Computed values

formula  space group  system  method  remark  surface energy per unit area [J m-2]  lab value
Zn5SeTe4  I-4  (100) surface, 14.2 Å film  DFT-PBE  doubtful: it includes the strain energy of another functional's geometry  0.50  -
BaTaS3  P63/mmc  (10-10) surface, 11.7 Å film  DFT-PBEsol  -  0.29  -
monoclinic ordered Sc₀.₅In₀.₅N (010)  C2/m  4.8 Å thick  DFT (r2SCAN)  -  2.53  -
trigonal TaSiC₂ (112̄0)  P3m1  9.7 Å thick  DFT-PBE  -  1.82  -
Ni2Cu3  C2/m  (100) surface, 7.2 Å film  r2SCAN+rVV10  doubtful: it includes the strain energy of another functional's geometry  2.60  -
orthorhombic NiGe  Pnma  (100) surface, 5.4 Å film  DFT-PBE  -  1.54  -
wurtzite InP  P63mc  (11-20) surface, 4.2 Å film  DFT (r2SCAN)  -  0.56  InP (F-43m): surface energy 0.86 J/m² (single crystal, (110) face, indentation bend fracture)
hexagonal YSc (112̄0)  P6̄m2  3.4 Å thick  DFT-PBEsol  -  1.27  -